Calculated properties

According to LDA, TaNbN$_2$ (Pmm2, orthorhombic) has a density of states within about 0.2 eV of the Fermi level of 0.071 states/eV per atom.
According to revTPSS, VWC$_2$ (Pmm2, orthorhombic) has a density of states within about 0.2 eV of the Fermi level of 0.718 states/eV per atom and a mean Fermi velocity of 3.070 10⁵ m/s.
According to PBEsol, Ba$_2$MnVO$_6$ (Pmm2, orthorhombic) has a density of states within about 0.2 eV of the Fermi level of 0.211 states/eV per atom, a spin polarisation near the Fermi level of 6.73 % and a largest spin moment on one atom of 2.861 μB.
According to r2SCAN, delta-titanium hydride (Fm$\bar{3}$m, cubic) ((110)-plane biaxial strain: -2.25%, cell clamped out of plane) has a density of states within about 0.2 eV of the Fermi level of 0.488 states/eV per atom, a mean Fermi velocity of 2.095 10⁵ m/s, an energy relative to the unstrained cell of 6.351 meV/atom and a mean in-plane stress, positive in tension of -6.946 GPa.
At the r2SCAN level, HfZrTi2N4 (Cm) shows a density of states within about 0.2 eV of the Fermi level of 0.385 states/eV per atom.
At the PBE level, NbW$_2$Ta (P2/m, monoclinic) shows a density of states within about 0.2 eV of the Fermi level of 0.740 states/eV per atom and a mean Fermi velocity of 5.443 10⁵ m/s.
According to WC, LaPd2Ge2 (I4/mmm) (at 8 GPa) has a density of states within about 0.2 eV of the Fermi level of 0.532 states/eV per atom.
At the r2SCAN+SOC level, hcp Hf (P63/mmc) (+2% uniaxial strain along [11-20]) shows a density of states within about 0.2 eV of the Fermi level of 0.693 states/eV per atom and a mean Fermi velocity of 4.448 10⁵ m/s.
According to LDA (VWN), Ag$_2$CuSn (P2$_1$/m, monoclinic) (-0.5% strain applied along the [001] axis) has a density of states within about 0.2 eV of the Fermi level of 0.251 states/eV per atom.
At the vdW-DF2 level, SnCuO$_2$ (P4mm, tetragonal) shows a density of states within about 0.2 eV of the Fermi level of 0.437 states/eV per atom and a mean Fermi velocity of 3.137 10⁵ m/s.
At the PBEsol level, AgCuNiSn (F$\bar{4}$3m, cubic) shows a density of states within about 0.2 eV of the Fermi level of 0.458 states/eV per atom and a mean Fermi velocity of 7.140 10⁵ m/s.
At the LDA+SOC level, AlInAs2 (P4/mmm) shows a density of states within about 0.2 eV of the Fermi level of 0.358 states/eV per atom and a mean Fermi velocity of 9.278 10⁵ m/s.
At the optB88-vdW level, Mo (Im-3m) shows a density of states within about 0.2 eV of the Fermi level of 0.642 states/eV per atom, a mean Fermi velocity of 7.842 10⁵ m/s, a shear modulus (Hill average) of 115.0 GPa, a Young's modulus (Hill average) of 301.1 GPa, an elastic constant C11 of 459.7 GPa and an elastic constant C12 of 163.6 GPa. Experiment gives it a shear modulus of 119.64 GPa (polycrystal, 298 K), a Young's modulus of 343 GPa (bcc), a C11 of 463.7 GPa (single crystal, 273 K) and a C12 of 176 GPa (bcc).
According to r2SCAN+rVV10, CoCuGeSi (Pmc21) (+2.4% uniaxial strain along [010]) has a density of states within about 0.2 eV of the Fermi level of 0.318 states/eV per atom.
At the PBE level, LaPd$_2$ (P6/mmm, hexagonal) (biaxially strained by -2% in the (0001) plane) shows a density of states within about 0.2 eV of the Fermi level of 0.645 states/eV per atom, a mean Fermi velocity of 4.128 10⁵ m/s and a mean in-plane stress, positive in tension of -4.225 GPa.
At the PBE level, In$_3$NPAs (P3m1, trigonal) (+0.75% strain applied along the [0001] axis) shows a density of states within about 0.2 eV of the Fermi level of 0.130 states/eV per atom, an energy relative to the unstrained cell of 0.359 meV/atom and a uniaxial stress, positive in tension of 0.793 GPa.
At the SCAN level, aluminum arsenide (AlAs) (R$\bar{3}$m, rhombohedral) (in the AlSb lattice) shows a density of states within about 0.2 eV of the Fermi level of 0.525 states/eV per atom and a mean Fermi velocity of 11.37 10⁵ m/s.
At the PBE level, TiTaN2 (P3m1) (on the lattice of TiWN2) shows a density of states within about 0.2 eV of the Fermi level of 0.673 states/eV per atom and a mean Fermi velocity of 2.994 10⁵ m/s.
According to PBEsol, VWO$_5$ (I4mm, tetragonal) (under 3 GPa pressure) has a density of states within about 0.2 eV of the Fermi level of 0.302 states/eV per atom.
At the PBE level, ScV$_2$CoH$_6$ (Amm2, orthorhombic) shows a density of states within about 0.2 eV of the Fermi level of 0.549 states/eV per atom.
According to PBEsol, NiFe (R$\bar{3}$m, rhombohedral) ((0001)-plane biaxial strain: +1.5%, cell clamped out of plane) has a density of states within about 0.2 eV of the Fermi level of 0.908 states/eV per atom, a mean Fermi velocity of 3.415 10⁵ m/s, a spin polarisation near the Fermi level of -57.87 %, a largest spin moment on one atom of 2.473 μB and a mean in-plane stress, positive in tension of 6.583 GPa. In experiments on unstrained Fe0.5Ni0.5 (alloy, Fm-3m), the ordered moment is 2.6 μB (for Fe, neutron diffraction and magnetometry).
According to r2SCAN+rVV10, PbNbO$_3$ (Pm$\bar{3}$m, cubic) has a density of states within about 0.2 eV of the Fermi level of 0.393 states/eV per atom.
According to rev-vdW-DF2, ThCr2Si2-type SrPd$_2$Sb$_2$ has a density of states within about 0.2 eV of the Fermi level of 0.394 states/eV per atom.
According to LDA, γ-titanium aluminide (P4/mmm, tetragonal) has a density of states within about 0.2 eV of the Fermi level of 0.949 states/eV per atom and a mean Fermi velocity of 3.538 10⁵ m/s.